{"formula": "AgAlTiSe4", "sg": "I-4, No. 82", "xc": "DFT (PBEsol)", "mean electron mass [electron masses]": 0.90}
{"formula": "Li3NbS2Se2", "sg": "Cmm2, No. 35", "xc": "vdW-DF-C09", "mean electron mass [electron masses]": 1.68}
{"formula": "BiTlF6", "sg": "Fm-3m", "xc": "GLLB-SC", "remark": "doubtful: the differences between the cells may be largely numerical noise or rounding", "mean electron mass [electron masses]": 0.50}
{"formula": "LiFeBr2I2", "sg": "C2, No. 5", "xc": "HSE06 hybrid DFT", "remark": "doubtful", "mean electron mass [electron masses]": 7.55}
{"formula": "CdBi2S4", "sg": "C2/m, No. 12", "xc": "r2SCAN meta-GGA", "mean electron mass [electron masses]": 0.30}
{"formula": "Cu2AlGaSSe3", "sg": "P1", "xc": "r2SCAN meta-GGA", "mean electron mass [electron masses]": 0.15}
{"formula": "Pb3Zn3S2Se4", "sg": "P3m1, No. 156", "xc": "DFT (PBEsol)", "mean electron mass [electron masses]": 0.75}
{"formula": "Na5H4F", "sg": "R-3m, No. 166", "case": "(0001) in-plane biaxial strain of -1%", "xc": "mBJ", "mean electron mass [electron masses]": 0.66}
{"formula": "Na2PtS2", "sg": "Immm", "case": "-0.8% uniaxial strain along [010]", "xc": "r2SCAN meta-GGA", "remark": "doubtful", "mean electron mass [electron masses]": 0.42}
{"formula": "C8H18N2Te4", "sg": "C2/m, No. 12", "case": "(100) in-plane biaxial strain of -1.5%", "xc": "r2SCAN+D3(BJ)", "mean electron mass [electron masses]": 1.36}
{"formula": "Ga4SiC4", "sg": "P63mc, No. 186", "case": "(0001) in-plane biaxial strain of -0.75%", "xc": "DFT (PBEsol)", "mean electron mass [electron masses]": 0.37}
{"formula": "AgHgSI", "sg": "Pmma, No. 51", "case": "(001) in-plane biaxial strain of +0.8%", "xc": "r2SCAN meta-GGA", "mean electron mass [electron masses]": 0.26}
{"formula": "carbon diselenide (CSe2)", "sg": "P42/mnm, No. 136", "case": "at 3 gigapascals", "xc": "DFT-LDA", "mean electron mass [electron masses]": 0.53}
{"formula": "stannane (SnH4)", "sg": "I-43m, No. 217", "xc": "r2SCAN+D3(BJ)", "remark": "doubtful: two programs disagree under rev-vdW-DF2", "mean electron mass [electron masses]": 0.90}
{"formula": "Zr2N2O", "sg": "I4/mmm, No. 139", "xc": "DFT (PBEsol)", "remark": "doubtful", "mean electron mass [electron masses]": 0.32}
{"formula": "N3Cl", "sg": "Cmc21", "case": "at 2 GPa", "xc": "r2SCAN+D3(BJ)", "mean electron mass [electron masses]": 1.27}